DFT results

PET-OMAD-S+D3(BJ) (machine-learned potential) gives monoclinic ZnP$_{2}$O$_{6}$ [Cc] ((001) in-plane biaxial strain of +2%, no out-of-plane cell relaxation) an energy difference ΔE with respect to the unstrained lattice of 2.924 meV per atom and an average in-plane stress (tensile positive) of 1.786 GPa.
revTPSS gives Na2PbSnO4 [P-6m2] (at 10 GPa) a cell volume per atom of 14 Å^3/atom.